First-principles data

Zr₂N (zirconium nitride) in I4₁/amd, tetragonal, (100) surface, slab: large | the study of adsorption in BEEF-vdW (on RPBE's structures) | BEEF-vdW ensemble spread of the H* binding energy: 0.15 eV
VTiSiC (101̄0) surface in P3̄m1, trigonal | the study of adsorption in BEEF-vdW (on RPBE's structures) | BEEF-vdW ensemble spread of the H* binding energy: 0.18 eV | BEEF-vdW ensemble standard deviation of the OH adsorption energy: 0.24 eV | BEEF-vdW ensemble uncertainty in the adsorption energy difference between H and OH: 0.13 eV
Th₂Au₂Hg intermetallic in P4/mbm, tetragonal, (201) surface | the study of adsorption in BEEF-vdW (on RPBE's structures) | BEEF-vdW ensemble spread of the H* binding energy: 0.12 eV | BEEF-vdW ensemble standard deviation of the CO adsorption energy: 0.27 eV | BEEF-vdW ensemble uncertainty in the adsorption energy difference between H and CO: 0.19 eV
Hf₄TaN₄ (hafnium tantalum nitride) in I4/m, tetragonal, (001) surface | the study of adsorption in BEEF-vdW (on RPBE's structures) | BEEF-vdW ensemble spread of the H* binding energy: 0.10 eV
Ni₅IrIn₃Sn₃ intermetallic in Pmm2, orthorhombic, (100) surface | the study of adsorption in BEEF-vdW (on RPBE's structures) | BEEF-vdW ensemble spread of the H* binding energy: 0.10 eV | BEEF-vdW ensemble spread of the S* binding energy: 0.21 eV | Bayesian error estimate (BEEF-vdW) for the difference in hydrogen and sulfur adsorption energies: 0.14 eV
B20 RhSi (100) surface | the study of adsorption in BEEF-vdW (on RPBE's structures) | BEEF-vdW ensemble spread of the H* binding energy: 0.10 eV | BEEF-vdW ensemble standard deviation of the CO adsorption energy: 0.14 eV | BEEF-vdW ensemble uncertainty in the adsorption energy difference between H and CO: 0.07 eV
Cu₃SbSe₄ (110) surface in P4̄3m, cubic | the study of adsorption in BEEF-vdW (on RPBE's structures) | BEEF-vdW ensemble spread of the H* binding energy: 0.09 eV | BEEF-vdW ensemble standard deviation of the CO adsorption energy: 0.14 eV | BEEF-vdW ensemble uncertainty in the adsorption energy difference between H and CO: 0.15 eV
B20 NiSi in P213, (100) surface, slab: large | the study of adsorption in BEEF-vdW (on RPBE's structures) | BEEF-vdW ensemble spread of the H* binding energy: 0.05 eV
NbRh intermetallic in Pmma, orthorhombic, (100) surface, slab: large | the study of adsorption in BEEF-vdW (on RPBE's structures) | BEEF-vdW ensemble spread of the H* binding energy: 0.06 eV
ZrNbB₂ (zirconium niobium boride) in Amm2, orthorhombic, (001) surface | the study of adsorption in BEEF-vdW (on RPBE's structures) | BEEF-vdW ensemble spread of the H* binding energy: 0.10 eV | BEEF-vdW ensemble standard deviation of the OH adsorption energy: 0.22 eV | BEEF-vdW ensemble uncertainty in the adsorption energy difference between H and OH: 0.14 eV
TiMoB₂ (titanium molybdenum boride) in Amm2, orthorhombic, (001) surface | the study of adsorption in BEEF-vdW (on RPBE's structures) | BEEF-vdW ensemble spread of the H* binding energy: 0.09 eV | BEEF-vdW ensemble spread of the Cl* binding energy: 0.18 eV | Bayesian error estimate (BEEF-vdW) for the difference in hydrogen and chlorine adsorption energies: 0.12 eV
Pt₃Te₈ (platinum telluride) in R3̄, rhombohedral, (101̄0) surface | the study of adsorption in BEEF-vdW (on RPBE's structures) | BEEF-vdW ensemble spread of the H* binding energy: 0.10 eV | BEEF-vdW ensemble spread of the S* binding energy: 0.15 eV | Bayesian error estimate (BEEF-vdW) for the difference in hydrogen and sulfur adsorption energies: 0.17 eV
TiWCu intermetallic in P4/nmm, tetragonal, (001) surface | the study of adsorption in BEEF-vdW (on RPBE's structures) | BEEF-vdW ensemble spread of the H* binding energy: 0.10 eV
VZnAl₂ intermetallic in I4/mmm, tetragonal, (112) surface, slab: large | the study of adsorption in BEEF-vdW (on RPBE's structures) | BEEF-vdW ensemble spread of the H* binding energy: 0.11 eV | BEEF-vdW ensemble standard deviation of the OH adsorption energy: 0.27 eV | BEEF-vdW ensemble uncertainty in the adsorption energy difference between H and OH: 0.21 eV
PrHfPd₆ intermetallic in P4/mmm, tetragonal, (112) surface, slab: large | the study of adsorption in BEEF-vdW (on RPBE's structures) | BEEF-vdW ensemble spread of the H* binding energy: 0.10 eV | BEEF-vdW ensemble spread of the N* binding energy: 0.22 eV | Bayesian error estimate (BEEF-vdW) for the difference in hydrogen and nitrogen adsorption energies: 0.19 eV
Pt₂NiGe (platinum nickel germanide) in Fmmm, orthorhombic, (111) surface | the study of adsorption in BEEF-vdW (on RPBE's structures) | BEEF-vdW ensemble spread of the H* binding energy: 0.08 eV | BEEF-vdW ensemble standard deviation of the OOH adsorption energy: 0.34 eV | BEEF-vdW ensemble uncertainty in the adsorption energy difference between H and OOH: 0.34 eV
Ta2CuGa3 in P63/mmc, (11-20) surface | the study of adsorption in BEEF-vdW (on RPBE's structures) | BEEF-vdW ensemble spread of the H* binding energy: 0.07 eV
NbNiB (niobium nickel boride) in Cmcm, orthorhombic, (010) surface | the study of adsorption in BEEF-vdW (on RPBE's structures) | BEEF-vdW ensemble spread of the H* binding energy: 0.06 eV | BEEF-vdW ensemble standard deviation of the CO adsorption energy: 0.21 eV | BEEF-vdW ensemble uncertainty in the adsorption energy difference between H and CO: 0.16 eV
VTiGeC (101̄0) surface in P3̄m1, trigonal | the study of adsorption in BEEF-vdW (on RPBE's structures) | BEEF-vdW ensemble spread of the H* binding energy: 0.14 eV | BEEF-vdW ensemble standard deviation of the OH adsorption energy: 0.25 eV | BEEF-vdW ensemble uncertainty in the adsorption energy difference between H and OH: 0.15 eV
Fe₄MnSiB₂ (001) surface in I4/mcm, tetragonal | the study of adsorption in BEEF-vdW (on RPBE's structures) | BEEF-vdW ensemble spread of the H* binding energy: 0.06 eV | BEEF-vdW ensemble spread of the Cl* binding energy: 0.16 eV | Bayesian error estimate (BEEF-vdW) for the difference in hydrogen and chlorine adsorption energies: 0.16 eV
Cu₃SbS₄ (110) surface in P4̄3m, cubic, slab: large | the study of adsorption in BEEF-vdW (on RPBE's structures) | BEEF-vdW ensemble spread of the H* binding energy: 0.12 eV
linnaeite (Co₃S₄), (100) surface | the study of adsorption in BEEF-vdW (on RPBE's structures) | BEEF-vdW ensemble spread of the H* binding energy: 0.07 eV | BEEF-vdW ensemble spread of the S* binding energy: 0.13 eV | Bayesian error estimate (BEEF-vdW) for the difference in hydrogen and sulfur adsorption energies: 0.11 eV
Ti₂VMo₂ intermetallic in I4/mmm, tetragonal, (110) surface, slab: large | the study of adsorption in BEEF-vdW (on RPBE's structures) | BEEF-vdW ensemble spread of the H* binding energy: 0.06 eV
Fe₄AlSi₃ (iron aluminum silicide) in P4/mmm, tetragonal, (100) surface | the study of adsorption in BEEF-vdW (on RPBE's structures) | BEEF-vdW ensemble spread of the H* binding energy: 0.09 eV | BEEF-vdW ensemble spread of the S* binding energy: 0.17 eV | Bayesian error estimate (BEEF-vdW) for the difference in hydrogen and sulfur adsorption energies: 0.14 eV